Relaxed structures from a DFT study of a Si vacancy near the interface of SiO2 on Si0.75Ge0.25(001) strained to Si

They can include metastable forms and reference structures, such as a clean host or a free molecule. Learned potentials proposed many of the starting structures, and made any amorphous part.

A periodic cell (Ge20H6O69Si112, charge -1, net moment 1 μB), relaxed in HSE06:
207
Lattice="10.8886 0 0 0 10.8886 0 0.5327 0.1803 30.2467" pbc="T T T"
O 2.826 8.198 0.174
O 8.328 2.717 0.274
Si 1.669 7.104 0.617
Si 1.295 1.283 0.73
Si 4.419 4.13 0.656
Si 3.947 9.318 0.653
Si 7.256 1.569 0.784
Si 7.47 7.388 0.805
Si 9.162 9.118 0.782
Si 9.442 3.788 0.861
Si 2.825 5.425 1.865
Si 2.834 0.036 1.987
Si 8.329 5.527 2.003
Si 0.112 8.204 1.992
Si 5.587 8.21 1.971
Si 5.687 2.768 2.067
Si 8.299 10.863 2.122
Si 0.055 2.617 2.187
Si 4.216 1.408 3.342
Si 1.513 4.074 3.333
Si 4.2 6.783 3.28
Si 7.003 4.142 3.415
Si 9.714 6.808 3.399
Si 1.491 9.555 3.362
Si 6.857 9.562 3.428
Si 9.621 1.302 3.537
Si 2.881 2.764 4.732
Ge 5.518 5.43 4.739
Si 2.877 8.177 4.691
Si 8.304 8.192 4.717
Ge 5.509 0.034 4.813
Si 8.318 2.767 4.814
Ge 0.156 5.41 4.785
Ge 0.152 10.847 4.832
Ge 6.926 6.821 6.114
Ge 1.53 1.407 6.183
Ge 6.93 1.415 6.209
Si 4.188 4.078 6.184
Si 9.673 4.074 6.216
Ge 1.537 6.834 6.171
Si 4.165 9.511 6.173
Si 9.639 9.506 6.157
Si 8.295 5.473 7.531
Si 5.584 8.188 7.532
Si 10.964 8.171 7.54
Si 8.315 10.86 7.543
Si 11.009 2.724 7.598
Si 5.557 2.773 7.586
Si 2.885 5.459 7.582
Si 2.841 10.866 7.57
Si 4.239 1.335 8.886
Si 9.638 1.335 8.942
Si 1.468 4.126 8.912
Si 6.956 4.124 8.923
Si 4.25 6.84 8.936
Si 9.371 7.077 8.877
Si 7.192 9.277 8.867
Si 1.441 9.513 8.911
Ge 10.847 5.562 10.243
Ge 5.675 10.762 10.239
Si 2.893 2.745 10.29
Si 8.298 2.745 10.286
Si 2.849 8.201 10.269
Ge 5.725 5.587 10.361
Ge 10.859 10.723 10.363
Ge 1.493 1.324 11.635
Ge 7.304 7.141 11.619
Si 9.322 9.187 11.588
Ge 6.909 1.379 11.697
Si 4.277 4.121 11.654
Si 9.63 4.098 11.69
Ge 1.48 6.808 11.667
Si 4.199 9.544 11.668
Si 11.036 2.723 12.995
Si 2.912 5.428 13.03
Si 10.883 8.111 12.998
Si 5.603 8.212 12.97
Si 8.232 10.759 12.972
Si 5.531 2.779 13.127
Si 8.311 5.472 13.078
Si 2.863 10.898 13.095
Si 9.618 1.271 14.195
Si 4.276 6.885 14.329
Si 1.411 9.429 14.276
Si 1.553 4.049 14.361
Si 6.848 9.534 14.433
Si 4.173 1.419 14.527
Si 6.976 4.135 14.459
Si 9.649 6.778 14.501
Si 8.368 2.631 15.634
Si 10.896 10.748 15.552
Si 2.801 8.147 15.659
Ge 11.099 5.392 15.789
Ge 5.763 5.729 15.81
Si 8.249 8.204 15.782
Si 3.009 2.972 15.907
Ge 5.556 10.926 15.9
O 1.058 0.844 16.332
Si 10.06 3.598 16.923
Si 4.201 4.595 17.048
Si 9.399 9.746 17.043
Si 7.301 1.165 17.112
Si 1.818 6.56 17.088
Si 3.936 9.601 17.074
Si 0.796 2.007 17.422
O 2.298 2.629 17.405
Ge 6.918 7.174 17.483
O 3.033 5.603 17.631
O 8.368 10.905 17.611
H 2.999 10.5 17.8
O 5.018 3.968 18.314
H 9.606 3.973 18.275
O 6.829 2.028 18.42
O 1.096 7.205 18.401
O 9.996 8.968 18.366
Si 5.322 8.563 18.595
O 11.205 1.273 18.784
Si 6.32 3.411 19.075
Si 10.629 7.681 19.122
O 7.539 4.485 19.151
O 9.582 6.432 19.178
Si 8.002 6.039 19.363
O 5.915 9.856 19.448
O 4.748 7.546 19.764
Si 10.914 1.269 20.36
O 5.832 3.112 20.575
O 11.045 8.162 20.612
O 9.327 1.205 20.731
O 0.655 2.623 20.944
Si 5.63 10.419 20.938
O 4.638 0.8 21.008
O 7.754 6.332 20.962
O 0.69 10.8 20.961
O 3.25 2.983 21.238
Si 4.71 2.357 21.441
Si 4.57 7.688 21.366
Si 10.922 9.451 21.572
O 7.031 10.906 21.556
O 1.592 4.979 21.668
O 3.052 7.276 21.737
Si 8.586 0.258 21.825
Si 1.785 3.36 21.814
O 4.927 9.218 21.778
O 9.341 9.718 21.822
O 5.542 6.71 22.2
Si 7.032 6.131 22.397
Si 2.338 6.093 22.569
O 6.981 4.576 22.868
O 5.213 2.545 22.971
O 0.761 9.169 22.977
O 8.734 0.934 23.278
O 1.554 2.83 23.318
O 3.479 5.272 23.367
O 7.74 6.971 23.592
O 1.348 6.723 23.671
Si 6.202 3.51 23.813
H 1.989 3.259 24.059
Si 0.667 8.097 24.172
O 10.033 7.773 24.517
O 7.211 2.567 24.647
Si 8.093 1.215 24.721
O 5.333 4.344 24.896
Si 3.929 5.125 24.898
Si 8.592 7.238 24.938
O 7.186 10.822 25.169
O 1.383 8.686 25.475
O 2.746 4.231 25.563
O 4.076 6.575 25.575
O 9.326 1.468 25.734
O 8.735 5.84 25.757
O 7.948 8.385 25.894
O 5.438 8.844 25.976
H 2.848 10.636 26.134
Si 6.882 9.575 26.166
O 0.765 2.705 26.409
Si 4.545 7.671 26.669
Si 2.146 9.463 26.666
Si 10.156 2.25 26.87
Si 2.039 3.586 26.865
O 9.359 3.628 27.211
Si 8.978 5.208 27.228
O 3.234 8.404 27.276
O 3.131 2.646 27.585
O 5.31 4.167 27.668
O 6.923 10.203 27.663
O 1.627 4.794 27.84
O 5.396 6.847 27.783
O 1.073 9.961 27.772
O 10.193 6.042 27.927
O 5.37 1.464 28.005
O 10.337 1.189 28.085
O 7.61 5.389 28.059
Si 4.578 2.844 28.272
Si 6.031 5.464 28.348
Si 6.159 0.248 28.745
Si 0.58 5.548 28.808
Si 11.022 10.783 28.803
O 9.93 9.77 29.446
O 1.386 6.745 29.53
H 7.73 7.33 29.616
O 5.118 10.205 29.559
O 7.231 0.95 29.717
O 4.418 3.157 29.85
O 10.899 4.484 29.865
O 5.783 5.378 29.95
H 2.387 2.42 30.022
O 0.985 0.383 30.075

A periodic cell (Ge20H6O69Si112, charge -2), relaxed in HSE06:
207
Lattice="10.8886 0 0 0 10.8886 0 0.5327 0.1803 30.2467" pbc="T T T"
O 2.793 8.228 0.189
O 8.297 2.749 0.289
Si 1.639 7.134 0.65
Si 4.394 4.161 0.693
Si 3.914 9.346 0.683
Si 1.265 1.324 0.769
Si 7.23 1.6 0.816
Si 7.431 7.434 0.841
Si 9.135 9.164 0.823
Si 9.407 3.82 0.889
Si 2.792 5.459 1.905
Si 2.8 0.065 2.016
Si 8.298 5.568 2.026
Si 0.078 8.235 2.022
Si 5.542 8.242 2.017
Si 5.664 2.802 2.101
Si 8.275 0.025 2.17
Si 10.899 2.649 2.228
Si 4.142 6.824 3.345
Si 4.186 1.44 3.365
Si 1.464 4.118 3.377
Si 6.971 4.192 3.448
Si 9.677 6.845 3.435
Si 1.446 9.592 3.396
Si 6.835 9.59 3.455
Si 9.576 1.369 3.61
Si 2.847 2.8 4.749
Ge 5.485 0.063 4.823
Ge 0.102 5.458 4.846
Ge 5.495 5.479 4.786
Si 2.78 8.201 4.761
Si 8.273 8.225 4.762
Si 8.293 2.874 4.891
Ge 0.105 10.876 4.876
Ge 1.484 1.459 6.2
Ge 6.897 1.467 6.204
Si 4.139 4.124 6.202
Ge 6.918 6.85 6.182
Si 4.122 9.543 6.168
Si 9.605 9.529 6.219
Ge 1.389 6.909 6.3
Si 9.595 4.226 6.351
Si 5.532 8.232 7.525
Si 8.262 10.914 7.537
Si 5.525 2.802 7.575
Si 10.974 2.797 7.606
Si 2.813 5.49 7.593
Si 2.826 10.909 7.55
Si 8.303 5.697 7.772
Si 10.764 8.194 7.762
Si 7.146 9.316 8.84
Si 4.224 1.357 8.875
Si 9.634 1.366 8.922
Si 6.953 4.12 8.896
Si 4.219 6.84 8.918
Si 1.464 9.529 8.876
Si 1.422 4.169 8.959
Si 9.007 7.539 9.495
Ge 10.79 5.626 10.247
Ge 5.65 10.782 10.187
Si 2.878 2.75 10.253
Si 8.311 2.757 10.28
Ge 5.602 5.453 10.313
Si 2.839 8.189 10.262
Ge 10.998 10.841 10.305
Ge 7.248 6.864 11.443
Si 9.619 9.189 11.366
Ge 6.948 1.332 11.649
Si 4.236 9.51 11.627
Ge 1.579 1.338 11.652
Si 4.259 4.026 11.662
Si 9.709 4.05 11.684
Ge 1.543 6.721 11.661
Si 5.687 8.136 12.838
Si 8.313 10.636 12.794
Si 10.976 8.079 12.949
Si 11.077 2.669 13.007
Si 2.963 5.37 13.041
Si 8.34 5.392 13.029
Si 5.577 2.711 13.101
Si 2.922 10.851 13.079
Si 9.658 1.15 14.111
Si 4.364 6.837 14.268
Si 1.472 9.386 14.26
Si 6.931 9.457 14.31
Si 1.586 4.009 14.37
Si 7.016 4.072 14.429
Si 9.671 6.757 14.419
Si 4.218 1.374 14.512
Si 8.419 2.542 15.549
Si 10.937 10.685 15.528
Si 2.875 8.089 15.609
Ge 11.113 5.382 15.748
Si 8.287 8.16 15.733
Ge 5.811 5.677 15.784
Ge 5.644 10.855 15.806
Si 3.046 2.923 15.904
O 1.059 0.813 16.322
Si 10.079 3.562 16.85
Si 4.233 4.561 17.025
Si 4.015 9.555 17.003
Si 9.431 9.697 17.009
Si 7.352 1.118 17.057
Si 1.849 6.528 17.051
Si 0.812 1.988 17.398
O 2.328 2.577 17.403
Ge 6.962 7.135 17.458
O 3.052 5.559 17.606
O 8.412 10.864 17.591
H 3.09 10.492 17.698
H 9.558 3.913 18.186
O 6.859 2.005 18.349
O 5.052 3.956 18.308
O 10.008 8.914 18.343
O 1.136 7.181 18.375
Si 5.362 8.534 18.564
O 11.207 1.279 18.774
Si 6.358 3.375 19.039
Si 10.664 7.641 19.097
O 7.574 4.45 19.157
O 9.629 6.382 19.182
Si 8.04 6.007 19.35
O 5.937 9.83 19.433
O 4.757 7.532 19.738
Si 10.928 1.26 20.347
O 5.875 3.047 20.539
O 11.072 8.141 20.589
O 9.342 1.203 20.737
Si 5.643 10.396 20.918
O 0.698 10.782 20.938
O 4.642 0.77 21.001
O 0.682 2.6 20.951
O 7.785 6.314 20.953
O 3.281 2.981 21.205
Si 4.582 7.668 21.338
Si 4.734 2.333 21.412
Si 10.93 9.431 21.542
O 7.039 10.896 21.541
O 1.61 4.961 21.674
O 3.065 7.259 21.723
Si 8.596 0.24 21.814
Si 1.82 3.342 21.804
O 4.945 9.194 21.762
O 9.347 9.698 21.787
O 5.553 6.685 22.169
Si 7.047 6.122 22.38
Si 2.347 6.088 22.568
O 5.223 2.54 22.945
O 6.989 4.57 22.859
O 0.751 9.161 22.962
O 8.74 0.893 23.279
O 1.619 2.804 23.312
O 3.483 5.276 23.381
O 7.731 6.968 23.589
O 1.349 6.726 23.66
Si 6.204 3.503 23.797
H 2.033 3.25 24.053
Si 0.657 8.095 24.163
O 10.023 7.766 24.51
O 7.219 2.56 24.621
Si 8.1 1.21 24.716
O 5.333 4.327 24.888
Si 3.937 5.125 24.91
Si 8.578 7.244 24.94
O 7.184 10.833 25.187
O 1.363 8.693 25.468
O 2.749 4.247 25.586
O 4.099 6.578 25.578
O 9.334 1.487 25.72
O 8.715 5.853 25.77
O 7.937 8.398 25.89
O 5.428 8.86 25.996
H 2.821 10.636 26.146
Si 6.873 9.589 26.187
O 0.756 2.733 26.417
Si 4.537 7.68 26.681
Si 2.117 9.463 26.674
Si 10.147 2.267 26.873
Si 2.029 3.609 26.888
O 9.339 3.639 27.21
Si 8.961 5.221 27.244
O 3.21 8.398 27.269
O 3.116 2.666 27.61
O 5.293 4.186 27.686
O 6.907 10.223 27.681
O 5.384 6.864 27.8
O 1.042 9.958 27.777
O 1.609 4.816 27.859
O 10.179 6.054 27.935
O 5.354 1.483 28.031
O 10.322 1.198 28.077
O 7.593 5.402 28.074
Si 4.563 2.865 28.303
Si 6.015 5.48 28.375
Si 6.142 0.266 28.776
Si 0.559 5.567 28.834
Si 11.012 10.804 28.818
O 9.917 9.811 29.48
O 1.361 6.765 29.553
H 7.693 7.384 29.647
O 5.097 10.22 29.579
O 7.212 0.97 29.744
O 4.403 3.186 29.874
O 10.867 4.501 29.88
O 5.759 5.402 29.971
O 1.001 0.435 30.054
H 2.362 2.491 30.092

A periodic cell (Ge20H6O69Si112, charge -2), relaxed in HSE06:
207
Lattice="10.8886 0 0 0 10.8886 0 0.5327 0.1803 30.2467" pbc="T T T"
O 2.858 8.23 0.203
O 8.353 2.755 0.306
Si 4.465 4.172 0.697
Si 1.706 7.134 0.666
Si 3.974 9.353 0.698
Si 1.331 1.329 0.769
Si 7.283 1.609 0.833
Si 7.524 7.445 0.844
Si 9.219 9.177 0.847
Si 9.468 3.819 0.906
Si 2.875 5.466 1.92
Si 2.855 0.07 2.034
Si 8.372 5.577 2.042
Si 5.632 8.255 2.008
Si 5.729 2.823 2.125
Si 0.164 8.243 2.05
Si 8.334 0.03 2.183
Si 0.074 2.638 2.233
Si 4.264 6.834 3.341
Si 4.249 1.446 3.377
Si 1.541 4.107 3.366
Si 9.749 6.856 3.449
Si 1.537 9.59 3.438
Si 7.047 4.212 3.476
Si 6.898 9.6 3.477
Si 9.643 1.358 3.62
Ge 5.551 0.079 4.849
Si 2.915 2.805 4.759
Ge 0.194 5.456 4.822
Ge 5.598 5.517 4.837
Si 2.96 8.228 4.761
Si 8.343 8.237 4.781
Si 8.361 2.861 4.893
Ge 0.152 10.857 4.904
Ge 1.553 1.44 6.192
Ge 6.973 1.467 6.232
Si 4.231 4.125 6.204
Ge 1.588 6.878 6.191
Si 9.702 4.192 6.313
Ge 7.01 6.913 6.263
Si 4.267 9.548 6.263
Si 9.644 9.518 6.271
Si 0.158 2.77 7.598
Si 5.593 2.824 7.599
Si 2.929 5.494 7.596
Si 0.157 8.178 7.596
Si 2.881 10.917 7.571
Si 8.306 10.931 7.608
Si 8.4 5.616 7.725
Si 5.704 8.297 7.711
Si 4.21 1.43 8.885
Si 9.688 1.387 8.938
Si 1.554 4.098 8.913
Si 7.001 4.156 8.947
Si 1.492 9.574 8.91
Si 4.271 6.887 8.958
Si 9.707 7.064 9.177
Si 7.161 9.579 9.164
Si 2.872 2.731 10.285
Si 8.306 2.74 10.298
Ge 11.024 5.411 10.278
Si 2.839 8.211 10.284
Ge 10.783 10.655 10.333
Ge 5.522 10.928 10.262
Ge 5.673 5.541 10.354
Si 8.908 8.794 10.962
Ge 1.446 1.272 11.588
Ge 6.883 1.401 11.715
Si 4.242 4.087 11.668
Si 9.649 4.063 11.698
Ge 1.51 6.786 11.701
Ge 7.164 7.018 11.678
Si 4.163 9.562 11.678
Si 8.171 10.544 12.701
Si 10.685 8.066 12.757
Si 10.997 2.635 12.984
Si 5.527 8.184 12.979
Si 5.489 2.753 13.138
Si 2.897 5.388 13.053
Si 8.289 5.41 13.076
Si 2.777 10.853 13.088
Si 9.544 1.082 14.023
Si 1.26 9.336 14.14
Si 1.512 3.991 14.344
Si 4.232 6.842 14.345
Si 6.942 4.079 14.448
Si 9.629 6.762 14.437
Si 6.834 9.507 14.367
Si 4.116 1.372 14.508
Si 8.328 2.481 15.491
Si 10.824 10.668 15.483
Si 2.685 8.101 15.585
Ge 11.038 5.344 15.748
Si 8.214 8.166 15.729
Ge 5.745 5.688 15.81
Si 2.973 2.93 15.889
Ge 5.514 10.865 15.856
O 0.981 0.782 16.259
Si 9.985 3.502 16.799
Si 4.162 4.557 17.032
Si 1.76 6.509 17.048
Si 3.858 9.544 17.003
Si 9.347 9.701 17.006
Si 7.26 1.111 17.057
Si 0.734 1.947 17.35
O 2.239 2.557 17.369
Ge 6.887 7.162 17.459
O 2.99 5.572 17.6
O 8.316 10.855 17.596
H 2.958 10.463 17.753
H 9.432 3.847 18.124
O 6.816 2.032 18.343
O 4.966 3.944 18.323
O 9.952 8.929 18.338
O 1.062 7.166 18.375
Si 5.259 8.534 18.548
O 11.157 1.247 18.741
Si 6.294 3.388 19.039
O 7.496 4.478 19.149
Si 10.596 7.648 19.088
O 9.558 6.392 19.162
Si 7.97 6.031 19.344
O 5.824 9.847 19.402
O 4.716 7.522 19.746
Si 10.903 1.249 20.318
O 5.839 3.05 20.546
O 11.015 8.139 20.582
O 9.321 1.2 20.724
O 0.669 2.591 20.912
Si 5.603 10.393 20.905
O 0.677 10.777 20.916
O 4.614 0.772 21.034
O 7.747 6.335 20.955
O 3.258 2.979 21.241
Si 4.556 7.663 21.347
Si 4.713 2.335 21.434
Si 10.911 9.432 21.534
O 7.024 10.872 21.492
O 1.583 4.956 21.67
O 3.039 7.256 21.735
Si 8.569 0.243 21.801
Si 1.782 3.336 21.797
O 4.926 9.189 21.764
O 9.336 9.71 21.813
O 5.527 6.686 22.188
Si 7.027 6.13 22.388
Si 2.32 6.079 22.569
O 6.987 4.573 22.856
O 0.765 9.159 22.938
O 5.223 2.543 22.962
O 8.691 0.919 23.259
O 1.543 2.805 23.303
O 3.458 5.27 23.384
O 7.72 6.966 23.601
O 1.319 6.715 23.66
Si 6.206 3.513 23.804
H 1.98 3.233 24.042
Si 0.656 8.104 24.147
O 10.014 7.811 24.49
O 7.216 2.578 24.645
Si 8.103 1.23 24.718
O 5.339 4.351 24.884
Si 3.938 5.138 24.906
Si 8.587 7.257 24.937
O 7.205 10.847 25.208
O 1.376 8.693 25.449
O 2.768 4.25 25.598
O 4.11 6.594 25.568
O 9.36 1.512 25.698
O 8.77 5.871 25.769
O 7.943 8.399 25.901
O 5.442 8.88 26.012
H 2.845 10.631 26.117
Si 6.893 9.599 26.202
O 0.791 2.731 26.437
Si 4.551 7.688 26.678
Si 2.134 9.465 26.651
Si 10.171 2.276 26.866
Si 2.064 3.612 26.904
O 9.373 3.653 27.209
Si 9.005 5.238 27.243
O 3.219 8.402 27.262
O 3.157 2.676 27.63
O 5.337 4.194 27.686
O 6.945 10.227 27.699
O 5.401 6.869 27.795
O 1.061 9.971 27.751
O 1.65 4.822 27.873
O 5.401 1.492 28.032
O 10.221 6.06 27.954
O 10.33 1.199 28.068
O 7.631 5.43 28.062
Si 4.612 2.874 28.308
Si 6.053 5.494 28.368
Si 6.186 0.279 28.788
Si 11.058 10.825 28.806
Si 0.605 5.573 28.851
O 9.989 9.831 29.508
O 1.413 6.765 29.578
H 7.794 7.39 29.65
O 5.138 10.24 29.595
O 7.251 0.986 29.763
O 4.478 3.192 29.883
O 10.92 4.503 29.896
O 1.084 0.475 30.006
O 5.817 5.416 29.968
H 2.452 2.522 30.136

A periodic cell (Ge20H6O69Si112, charge -3, net moment 1 μB), relaxed in HSE06:
207
Lattice="10.8886 0 0 0 10.8886 0 0.5327 0.1803 30.2467" pbc="T T T"
O 2.853 8.218 0.191
O 8.349 2.741 0.296
Si 4.455 4.157 0.696
Si 1.7 7.124 0.665
Si 3.969 9.338 0.698
Si 1.326 1.315 0.766
Si 7.28 1.596 0.83
Si 7.511 7.424 0.835
Si 9.204 9.154 0.82
Si 9.461 3.805 0.905
Si 2.866 5.452 1.916
Si 2.849 0.056 2.03
Si 8.361 5.56 2.038
Si 0.146 8.232 2.035
Si 5.624 8.237 2.005
Si 5.72 2.806 2.12
Si 0.07 2.624 2.228
Si 8.329 10.89 2.162
Si 4.255 6.818 3.335
Si 4.243 1.43 3.378
Si 1.534 4.094 3.365
Si 9.739 6.843 3.443
Si 1.519 9.574 3.424
Si 7.039 4.193 3.471
Si 6.893 9.584 3.472
Si 9.636 1.327 3.6
Si 2.939 8.213 4.741
Ge 5.544 0.06 4.85
Si 2.907 2.789 4.76
Ge 0.184 5.441 4.821
Ge 5.591 5.502 4.833
Si 8.335 8.222 4.778
Si 8.354 2.825 4.869
Ge 0.143 10.84 4.902
Ge 1.546 1.423 6.195
Ge 6.972 1.447 6.234
Si 4.224 4.111 6.204
Ge 1.577 6.872 6.19
Si 4.239 9.526 6.245
Si 9.689 4.147 6.287
Ge 7.002 6.895 6.259
Si 9.636 9.501 6.273
Si 0.146 2.752 7.6
Si 5.587 2.806 7.598
Si 2.919 5.483 7.593
Si 0.134 8.152 7.604
Si 2.87 10.895 7.573
Si 8.293 10.903 7.618
Si 8.406 5.575 7.689
Si 5.681 8.293 7.688
Si 4.206 1.413 8.889
Si 9.683 1.363 8.947
Si 1.541 4.092 8.915
Si 6.998 4.146 8.938
Si 1.47 9.561 8.917
Si 4.266 6.879 8.951
Si 9.641 7.039 9.145
Si 7.149 9.521 9.147
Si 2.878 2.735 10.286
Si 8.305 2.735 10.297
Ge 11.006 5.425 10.261
Si 2.837 8.208 10.281
Ge 5.539 10.911 10.253
Ge 5.675 5.54 10.351
Ge 10.784 10.651 10.372
Si 8.927 8.818 10.964
Ge 1.459 1.285 11.588
Ge 7.176 7.03 11.639
Ge 6.893 1.389 11.718
Si 4.245 4.093 11.662
Si 9.653 4.067 11.693
Ge 1.492 6.798 11.697
Si 4.166 9.565 11.674
Si 8.219 10.569 12.725
Si 10.703 8.12 12.768
Si 11.006 2.647 12.986
Si 2.899 5.404 13.042
Si 5.548 8.195 12.965
Si 5.503 2.762 13.131
Si 8.299 5.431 13.062
Si 2.788 10.863 13.089
Si 9.547 1.118 14.054
Si 1.283 9.345 14.16
Si 1.519 4.007 14.341
Si 4.24 6.863 14.333
Si 6.958 4.096 14.44
Si 9.647 6.784 14.423
Si 6.849 9.526 14.359
Si 4.131 1.382 14.507
Si 8.339 2.521 15.522
Si 10.838 10.685 15.488
Si 2.71 8.118 15.6
Ge 11.049 5.367 15.747
Si 8.226 8.18 15.72
Ge 5.748 5.701 15.794
Si 2.983 2.942 15.883
Ge 5.531 10.878 15.857
O 0.995 0.787 16.283
Si 10.004 3.534 16.822
Si 4.173 4.571 17.023
Si 1.776 6.522 17.049
Si 3.883 9.559 17.016
Si 9.358 9.713 17.002
Si 7.273 1.124 17.064
Si 0.748 1.967 17.352
O 2.254 2.573 17.372
Ge 6.897 7.168 17.448
O 3.001 5.578 17.609
O 8.331 10.868 17.605
H 2.98 10.466 17.781
H 9.493 3.875 18.167
O 4.979 3.952 18.315
O 9.961 8.938 18.341
O 6.823 2.027 18.368
O 1.074 7.169 18.385
Si 5.283 8.541 18.548
O 11.174 1.272 18.754
Si 6.3 3.395 19.036
Si 10.604 7.654 19.084
O 7.505 4.482 19.156
O 9.564 6.401 19.172
Si 7.973 6.04 19.335
O 5.857 9.844 19.42
O 4.733 7.53 19.753
Si 10.901 1.259 20.322
O 5.831 3.071 20.547
O 11.021 8.145 20.583
O 9.318 1.203 20.724
O 0.654 2.597 20.941
Si 5.611 10.399 20.911
O 0.674 10.786 20.924
O 4.619 0.778 21.027
O 7.746 6.339 20.953
O 3.251 2.975 21.244
Si 4.565 7.672 21.348
Si 4.712 2.341 21.427
Si 10.909 9.436 21.531
O 7.021 10.885 21.52
O 1.586 4.962 21.67
O 3.046 7.264 21.736
Si 8.572 0.247 21.803
Si 1.78 3.342 21.805
O 4.926 9.199 21.773
O 9.333 9.711 21.812
O 5.531 6.697 22.2
Si 7.03 6.134 22.383
Si 2.327 6.085 22.564
O 6.987 4.577 22.858
O 0.76 9.164 22.939
O 5.22 2.545 22.958
O 8.707 0.92 23.263
O 1.548 2.824 23.319
O 3.462 5.271 23.379
O 7.73 6.966 23.598
O 1.327 6.72 23.658
Si 6.205 3.512 23.799
H 1.992 3.256 24.051
Si 0.661 8.107 24.145
O 10.022 7.806 24.496
O 7.215 2.574 24.638
Si 8.103 1.226 24.716
O 5.337 4.347 24.883
Si 3.937 5.136 24.902
Si 8.591 7.254 24.936
O 7.202 10.842 25.199
O 1.385 8.698 25.444
O 2.763 4.25 25.588
O 4.106 6.591 25.564
O 9.353 1.506 25.702
O 8.769 5.867 25.765
O 7.948 8.399 25.896
O 5.445 8.869 26.002
H 2.859 10.629 26.112
Si 6.892 9.595 26.197
O 0.788 2.726 26.423
Si 2.142 9.466 26.648
Si 4.554 7.682 26.675
Si 10.171 2.271 26.865
Si 2.059 3.606 26.895
O 9.373 3.649 27.201
Si 9.003 5.233 27.241
O 3.225 8.4 27.258
O 3.155 2.668 27.61
O 5.334 4.182 27.676
O 1.068 9.977 27.74
O 6.94 10.223 27.691
O 5.402 6.857 27.786
O 1.642 4.813 27.864
O 10.22 6.055 27.947
O 5.39 1.479 28.023
O 10.335 1.196 28.064
O 7.626 5.417 28.052
Si 4.605 2.864 28.301
Si 6.049 5.48 28.366
Si 6.178 0.27 28.787
Si 0.6 5.564 28.85
Si 11.053 10.814 28.803
O 9.978 9.811 29.474
O 1.413 6.754 29.568
H 7.772 7.368 29.641
O 5.134 10.225 29.587
O 7.245 0.984 29.749
O 4.464 3.184 29.872
O 10.908 4.49 29.884
O 1.069 0.453 30.011
O 5.809 5.4 29.961
H 2.435 2.493 30.11
